Calculated properties

[optB88-vdW//rev-vdW-DF2] elementary step CF3C(O)O* + * → CF2C(O)O* + F* on Ru(0001) (remark: not checked against measurements): reaction energy (each species adsorbed separately) = -0.36 eV
[r²SCAN+rVV10//rev-vdW-DF2] elementary step AlHBr* + * → AlBr* + H* on Mo(110) (remark: this method puts whole depositions too far uphill; a bond is so stretched that an adsorbate may be little more than its pieces): reaction energy (each species adsorbed separately) = -0.27 eV
[rev-vdW-DF2//r²SCAN+rVV10] methyl-terminated amorphous SiO2 with residual OH (2.8 Si-CH3 and 1.4 OH per nm²), a model of SiOCH, reaction butanal → C4H8O(CH3)* (in which the surface's Si-C bond parts, with what it took from the surface in brackets), surface cell area 1.45 nm² (remark: not checked against measurements; one patch of a glass that a learned potential made; the slab may have a lower form): reaction energy (from the separated reactants to the adsorbed products) = -1.52 eV
[rev-vdW-DF2] elementary step POF3* + * → PF3* + O* on Rh(111) (remark: not checked against measurements): reaction energy (each species adsorbed separately) = -0.77 eV